DFT results

low-density amorphous InGaZnO4 (5.53 g/cm³), O atom (bonded to 2 In, 1 Ga and 1 Zn; 3.04 Å from the defect) at interstitial H (charge -1; as H on metal; nearest metals In at 1.8 Å, In at 2.3 Å, Ga at 3.2 Å, Zn at 3.5 Å and Ga at 3.5 Å)
functional: r2SCAN meta-GGA
remark: not checked against measurements; a learned potential made the glass; usually not the lowest form at this charge; without the cell's charged background, about 0.2 eV higher per unit of positive charge; with the core hole its sign may differ
initial-state chemical shift of the O 1s binding energy from its mean in the defect-free film: 0.01 eV
initial-state oxygen 1s core-electron binding energy minus that of the same atom without the defect: -0.04 eV